{"compound": "dipolar dissociation (DD) channel e⁻ + IrF(CO)3 → F⁻ + [Ir(CO)3]⁺ + e⁻ (gas phase)", "method": "r2SCAN-D4//ωB97X-D3(BJ)", "remark": "not checked against measurements", "thermochemical threshold energy at 0 K [eV]": 9.33}
{"compound": "breakup of the free MnBr⁺ molecular ion into atomic manganese and Br⁺", "method": "ωB97M-V//ωB97X-D3(BJ)", "remark": "not checked against measurements; includes a large, rough spin-orbit shift", "dissociation energy at 0 K [eV]": 6.71}
{"compound": "wurtzite-type Al0.67Sc0.33N with yttrium substituted on 2.08% of the cation sites", "system": "stress-free, one quasi-random Al31Sc16YN48 cell", "method": "r2SCAN+rVV10", "mean Born effective charge of Al (perpendicular to c) [e]": 2.64, "mean Born effective charge of Al (along c) [e]": 2.76, "mean Born effective charge of Sc (perpendicular to c) [e]": 3.00, "mean Born effective charge of Sc (along c) [e]": 3.26, "mean Born effective charge of Y (perpendicular to c) [e]": 3.17, "mean Born effective charge of Y (along c) [e]": 3.13}
{"compound": "a-InGaZnO (In:Ga:Zn = 3:1:1)", "system": "98 O atoms, defect-free, quenched sample 1", "method": "HSE06 on r2SCAN geometries", "remark": "such values missed their lab check; a learned potential made the glass", "mean size of the quadrupole coupling C_Q of ¹⁷O (over all) [MHz]": 3.37, "mean size of the quadrupole coupling C_Q of ¹⁷O (over the 37 bonded to 3 metals) [MHz]": 4.68, "mean size of the quadrupole coupling C_Q of ¹⁷O (over the 61 bonded to 4 metals) [MHz]": 2.57}
{"compound": "an isolated pair of neutral Zn and Cs atoms", "system": "lowest electronic state found, relative to the separate atoms", "method": "scalar-relativistic MP2", "remark": "not checked against measurements", "interaction energy (1 Å apart) [eV]": 179.8, "interaction energy (1.1 Å apart) [eV]": 116.3, "interaction energy (1.2 Å apart) [eV]": 77.53, "interaction energy (1.3 Å apart) [eV]": 52.90, "interaction energy (1.4 Å apart) [eV]": 36.69, "interaction energy (1.5 Å apart) [eV]": 25.82}
{"compound": "sapphire (aluminium oxide)", "system": "nearest-neighbor H_i–Cl_O pair, charge 0, C1 symmetry, local vibrational mode: the 3rd highest of 3, a bend or wag of H across its bonds to Al and Al", "method": "HSE06 at r2SCAN's lattice", "harmonic wavenumber (80-site cell, one k-point) [cm-1]": 1307}
{"compound": "the transition state of the gas-phase silylation MoCl4 + SiHCl3 → Mo(SiCl3)Cl3 + HCl", "system": "triplet path", "method": "ωB97X-V", "magnitude of the imaginary frequency [cm-1]": 841, "Mo-H distance (additional bond between the two reactants) [Å]": 1.84, "Mo-H Mayer bond order (additional bond between the two reactants)": 0.30, "total Hirshfeld charge on the first reactant's atoms [e]": -0.10, "net spin population on the first reactant's atoms": 1.97}
{"compound": "Si(001)-(2×1):Cl", "system": "reaction GeCl2(g) + Cl* → GeCl3* (insertion in a surface bond) at a surface Ge atom next to Ge, 2.36 nm² cell", "method": "RPBE//r2SCAN+rVV10", "remark": "not checked against measurements", "adsorption energy before reaction (negative if bound) [eV]": 0.11, "reaction energy (from the separated reactants to the product) [eV]": 0.68}
{"compound": "low-density non-crystalline InGaZnO4 (mass density 5.53 g/cm³)", "system": "O atom (neighbours Zn at 1.95 Å (which has 4 O), Zn at 1.95 Å (4 O), Zn at 2.02 Å (4 O), Zn at 2.04 Å (4 O); 3.45 Å from the defect) at an O vacancy (charge 0; the missing O was bonded to 1 In, 1 Ga and 1 Zn; nearest metals Zn at 1.4 Å, Ga at 1.7 Å, In at 1.9 Å, Zn at 2.8 Å and Zn at 3.4 Å)", "method": "LAK with a full core hole on r2SCAN geometries", "remark": "such values missed their lab check; a learned potential made the glass", "shift of the onset of the O K-edge absorption (relative to the same atom without the defect) [eV]": -0.14, "shift of the centroid of the O K-edge absorption (relative to the same atom without the defect) [eV]": 0.30}
{"compound": "wurtzite Ga0.75Sc0.25N with Gd on 4.17% of the cation sites", "system": "stress-free, one quasi-random Ga34Sc12Gd2N48 cell", "method": "GGA-PBEsol", "remark": "not checked against measurements", "longitudinal sound speed along c at open circuit [km/s]": 6.82}
{"compound": "non-crystalline Si3N4 functionalized with NH2 at 4.3 groups/nm² and NH at 4.3 groups/nm²", "system": "surface N atom (bonded to 3 Si, and to Hf of the adsorbate; 1.4 Å below the adsorbate-free surface's top heavy atom) beside intact adsorbed HfI4, coverage 0.86 per nm²", "method": "PBEsol ΔSCF on r2SCAN+rVV10 geometries", "remark": "its lab check passed, but had no case like this; one small patch, and a learned potential made the glass; the surface is metastable, as it has a lower form; at best metastable, as a reacted form is lower", "core-level N 1s binding energy (from the vacuum level of the adsorbate-free surface, calibrated to one measured line) [eV]": 402.13, "core-level N 1s binding-energy shift (relative to the substrate's own line) [eV]": 0.97}
{"compound": "NiSi2", "space_group": "Fm-3m", "method": "RPBE on rescaled r2SCAN geometries", "remark": "not checked against measurements", "bulk ballistic conductance per area at 300 K (along [110]) [×10¹⁵ S/m²]": 0.595}
{"compound": "dissociation of adsorbed CH3CCH into CH2CCH* and H* on Si-terminated CoSi2(111)", "method": "r2SCAN+rVV10//rev-vdW-DF2", "remark": "not checked against measurements", "reaction energy (each species adsorbed separately) [eV]": 0.57}
{"compound": "hexagonal gallium(III) nitride", "system": "nearest-neighbor H_i–Fe_Ga pair, charge +1, spin 5/2, about C3v symmetry, nucleus: Ga with 4 N at 1.90 to 2.01 Å and 1 Fe at 2.65 Å, 2.65 Å from the atom with the most spin, mean of 3 alike", "method": "r2SCAN on HSE06 geometries", "remark": "the sign means little, as η is near 1", "quadrupole coupling eQVzz/h of ⁶⁹Ga [MHz]": -24.1}
{"compound": "orthorhombic Al3Ni", "space_group": "Pnma", "system": "disorder due to antisite defects, long-range order parameter 0.75, where 1 is ordered and 0 random", "method": "LDA on PBEsol geometries", "density of states at the Fermi level [states/(eV atom)]": 0.33, "energy above the perfect crystal [eV/atom]": 0.115}
{"compound": "one Li atom on free-standing graphene with a trivacancy", "system": "at the transition state for passing through", "method": "r2SCAN+rVV10", "remark": "the spin state depends on the k-mesh", "Hirshfeld moment of Li [μB]": 0.00, "net spin moment [μB]": 0}